Simulation summary

Crystal  Symmetry  Case  Method  Remark  Surface energy σ [J/m^2]
InGaAsSb  P3m1  (11-20) surface, 8.7 Å film  PW91  doubtful: it includes the strain energy of another functional's geometry  0.27